Compound	Symmetry	Functional	Remark	Highest zone-center phonon [cm-1]
rhombohedral Ca₂AuO₂Br	R-3m, #166	r2SCAN	without LO-TO splitting	603